Simulation summary

Task: estimate the SevenNet-l3i5+D3(BJ) (machine-learned potential) result for CdGaSbS (R3m, No. 160).
Answer: bulk modulus 46 GPa